{"compound": "MoAlO2", "space_group": "R-3m, #166", "system": "16 GPa", "method": "r2SCAN", "atomic volume [Å³ per atom]": 10}
{"compound": "In3Ga3N3PAs2", "space_group": "P1, #1", "system": "4.5 GPa", "method": "PBEsol", "atomic volume [Å³ per atom]": 18}
{"compound": "GdCoGe3", "space_group": "Cmmm", "method": "PBEsol", "atomic volume [Å³ per atom]": 18}
{"compound": "V4W4Sn", "space_group": "Imm2", "system": "at 8 GPa", "method": "PBEsol", "atomic volume [Å³ per atom]": 15}
{"compound": "Au5Ge", "space_group": "R32", "method": "r2SCAN", "atomic volume [Å³ per atom]": 18}
{"compound": "V6NiP", "space_group": "P3, #143", "method": "r2SCAN", "atomic volume [Å³ per atom]": 12}
{"compound": "CaZrTeO6", "space_group": "P312", "method": "PBEsol", "atomic volume [Å³ per atom]": 14}
{"compound": "Cs2SbF6", "space_group": "Fm-3m", "method": "SevenNet-0 (machine-learned potential)", "atomic volume [Å³ per atom]": 23}